Calculations on InSbF<sub>6</sub> (space group C2/m) (+3% strain along [100], no Poisson relaxation) with PBEsol (remark: doubtful) yield a hole effective mass m<sub>h</sub>* harmonically averaged over directions of 1.127 m_0.